{"formula": "amorphous In-Ga-Zn-O (In:Ga:Zn = 1:2:1)", "case": "O atom (bonded to 2 In and 1 Ga; 1.62 Å from the defect) at an O vacancy holding two H (charge +2; as one H on metal and a hydroxyl; the missing O was bonded to 1 In, 2 Ga and 1 Zn; nearest metals Ga at 1.7 Å, Ga at 2.2 Å, In at 2.4 Å, Zn at 2.5 Å and Zn at 3.6 Å)", "xc": "LAK on r2SCAN geometries", "remark": "such values missed their lab check; a learned potential made the glass", "¹⁷O quadrupolar coupling constant C_Q [MHz]": 3.86}
{"formula": "amorphous In-Ga-Zn-O (In:Ga:Zn = 1:1:4)", "case": "Ga atom (bonded to 4 O at 1.81 to 1.88 Å), pristine structure from quench run 1", "xc": "HSE06 on r2SCAN geometries", "remark": "such values missed their lab check; a learned potential made the glass", "⁷¹Ga quadrupolar coupling constant C_Q [MHz]": -8.5}
{"formula": "gas-phase ion-pair formation e⁻ + HfF(NMe2) → Hf(NMe2)⁺ + F⁻ + e⁻", "xc": "ωB97M-V//ωB97X-D3(BJ)", "remark": "not checked against measurements", "thermochemical threshold at 0 K [eV]": 9.38}
{"formula": "gaseous AlMe2(NH3)⁺", "case": "singlet, cation of: amminedimethylaluminium", "xc": "ωB97X-D3(BJ)", "zero-point energy EZP [eV]": 3.009}
{"formula": "reaction TiCpCl3* → TiCpCl2* + Cl* on Si-terminated C49-TiSi2(021) (axes a < c < b)", "xc": "harmonic transition-state theory on optB88-vdW//rev-vdW-DF2", "remark": "the same calculation in rev-vdW-DF2 missed its lab check on barriers; the surface itself rearranges; DFT didn't follow the whole path", "base-10 logarithm of the per-site reverse rate constant in s⁻¹ at 300 °C and unit coverages": -4.0}
{"formula": "amorphous In-Ga-Zn-O (In:Ga:Zn = 1:1:2)", "case": "Ga atom (neighbours O at 1.82, 1.83 and 1.85 Å; H at 1.67 Å; nearest metal Zn at 2.97 Å; 1.67 Å from the defect) at an O vacancy holding one H (charge -1; as H on metal; the missing O was bonded to 1 Ga and 2 Zn; nearest metals Ga at 1.8 Å, Zn at 2.0 Å, Zn at 2.6 Å, Zn at 3.2 Å and Zn at 3.7 Å)", "xc": "LAK on r2SCAN geometries", "remark": "such values missed their lab check; a learned potential made the glass; it may ionize in a larger cell; metals trap two of the electrons, and in HSE06 such forms are almost never as stable as charge +1; includes a lasting rearrangement of the glass; the sign means little, as η is near 1", "⁷¹Ga quadrupolar coupling constant C_Q [MHz]": -11.5, "asymmetry ηQ of the quadrupole coupling tensor": 0.89}
{"formula": "monoclinic InGaZnO4", "sg": "P2/m", "case": "F-Al pair (F_i–Al_Ga), Ga and Zn ordered in rows, charge +2, spin 3/2, about C1 symmetry, nucleus: Ga with 5 O at 1.89 to 2.10 Å, 4.38 Å from the atom with the most spin", "xc": "r2SCAN on HSE06 geometries", "remark": "the isotropic part lacks core polarization; in a test radical the isotropic part was over 25% off the all-electron value", "⁶⁹Ga isotropic hyperfine coupling [MHz]": -29.4, "dipolar hyperfine coupling T(⁶⁹Ga) (A∥ = A_iso + 2T) [MHz]": -0.69}
{"formula": "orthorhombic HfO2", "sg": "Pca2_1", "case": "missing Hf atom (VHf), charge -1, spin 1/2, about C1 symmetry, nucleus: Hf with 7 O at 2.08 to 2.29 Å, 2.97 Å from the atom with the most spin", "xc": "HSE06 hybrid DFT", "remark": "the state is in doubt; the electron may be partly the host's own", "Voronoi spin population of the atom [electrons]": 0.008, "PAW-sphere s spin population of the atom [electrons]": 0.001, "integrated p spin density inside the atomic PAW sphere [electrons]": 0.002, "d-projected spin magnetization within the atom's PAW sphere [electrons]": 0.004}
{"formula": "diamond-structure Ge (Fd-3m) in which Sb replaces 1.56% of the atoms (N_Sb = 6.8×10²⁰ cm⁻³)", "case": "periodic dopants in the neutral charge state, undoped r2SCAN lattice vectors, spin-orbit effects omitted, bottom of the conduction band taken at L", "xc": "LAK on r2SCAN geometries", "remark": "not checked against measurements", "number of free electrons per dopant atom": 1}
{"formula": "pristine W(110)", "case": "reaction MoCl5 → MoCl4* + Cl* at a full inhibitor layer of 1-hexyne (bound by BuCCH → C6H9* + ½ H2; 5.4 per nm²), cell footprint 1.48 nm²", "xc": "optB88-vdW//r2SCAN+rVV10", "remark": "not checked against measurements; an unconfirmed saddle; the adsorbed precursor is ionized, so this holds only at about one per cell; the top may be a constrained point on the way into the layer", "activation barrier relative to the adsorbed state [eV]": 2.09}
{"formula": "SiH3OC(CH3)(CHC(CH3)(O)) adsorbed on Mo(321)", "xc": "RPBE//rev-vdW-DF2", "remark": "the same calculation in rev-vdW-DF2 missed its lab check; a lower, chelated state may have been missed; some starts fell apart, so it may be short-lived", "adsorbate binding energy (negative = attractive) [eV]": -2.53, "formation energy referenced to gas-phase CH4, H2O, SiH4 and H2 [eV]": 3.67}
{"formula": "β-Ga2O3", "sg": "C2/m", "case": "interstitial N, charge +2, spin 1/2, about C1 symmetry, nucleus: Ga with 6 O at 1.90 to 2.05 Å, 2.77 Å from the atom with the most spin", "xc": "HSE06 hybrid DFT", "remark": "the isotropic part lacks core polarization", "smallest-magnitude principal value of the ⁶⁹Ga hyperfine tensor [MHz]": 119, "⁶⁹Ga A-tensor eigenvalue of intermediate magnitude [MHz]": 119, "largest-magnitude principal value of the ⁶⁹Ga hyperfine tensor [MHz]": 141}